First-principles data

r2SCAN meta-GGA run on an O vacancy with added S near the interface of amorphous SiO2 on amorphous InGaZnO4, 0.8 Å into the amorphous InGaZnO4 from interface 1 (remark: one site in one model; shallow levels aren't counted; includes a wider rearrangement of the stack) finished: stable charge state q at EF = EV (amorphous InGaZnO₄) = 4 e, equilibrium charge state at EF = EC in a-InGaZnO₄ = 0.00 e
HSE06 hybrid DFT run on O interstitial near the amorphous Al₂O₃/amorphous InGaZnO₄ interface, 3.9 Å into the amorphous InGaZnO4 from interface 1, bonded to 1 Ga + 2 O at charge +2, bonded to 1 Ga + 2 In at charge -2 (remark: one site in one model; shallow levels aren't counted; its depth differs with its charge) finished: stable charge state q at EF = EV (amorphous InGaZnO₄) = 2 e, equilibrium charge state at EF = EC in a-InGaZnO₄ = -2 e